Simulation summary

At the r2SCAN+rVV10 level, monoclinic ordered Hg₀.₅Zn₀.₅S [Cm, No. 8] shows an average electron effective mass of 0.11 m0. According to PBEsol, hexagonal CaGaAsO [P6₃mc, No. 186] (remark: doubtful) has an average electron effective mass of 0.13 m0.